Calculations on Y3Ni2Au in P4/mmm with DFT (LDA) (remark: doubtful: it includes the strain energy of another functional's geometry) yield a formation energy of -0.5 eV/atom.

Calculations on In3GaP2Sb2 in Cm with OFR2 yield a formation energy of -0.2 eV/atom.

Calculations on Cs2PoBrCl5 in I4mm with r²SCAN+rVV10 (remark: doubtful: it includes the strain energy of another functional's geometry) yield a formation energy of -1.7 eV/atom.

With hybrid DFT (HSE06), we obtain for BaCaC4N4S4 in C2 a formation energy of -0.5 eV/atom.

Calculations on Au2Ag3 in R-3m with DFT (PBEsol) yield a formation energy of 0.0 eV/atom.

Calculations on TiNb2Ga in P4/mmm with r²SCAN+SOC yield a formation energy of -0.3 eV/atom.

Calculations on KAgF2 in R-3m with DFT (PBEsol) yield a formation energy of -1.8 eV/atom.

Calculations on magnesium aluminum oxide spinel in Fd-3m with hybrid DFT (HSE06) yield a formation energy of -3.1 eV/atom. In the lab, it shows a formation enthalpy of -2300.3 kJ/mol (spinel, 298 K, internally consistent dataset, optimised value).